First-principles data

* Ag3AuHg2O8 (P-1), +1% uniaxial strain along [100]: HSE06 maximum distance from Hg to its first-shell neighbors 2.591 Å, mean transverse strain ε_trans -0.338 %
* Cd2Hg3S2Te3 (Imm2), at 4.5 GPa: r2SCAN maximum distance from Hg to its first-shell neighbors 3.068 Å, volume change -6.830 %
* Br4HgPbTl2 (C2/m, no. 12), (100) in-plane biaxial strain of -0.5%: r2SCAN maximum distance from Hg to its first-shell neighbors 3.838 Å, perpendicular strain ε⊥ along the (100) normal 0.798 %
* ordered Cd0.75Hg0.25S (Amm2, no. 38), (010) in-plane biaxial strain of -1.5%: HSE06 maximum distance from Hg to its first-shell neighbors 2.613 Å, perpendicular strain ε⊥ along the (010) normal 1.849 %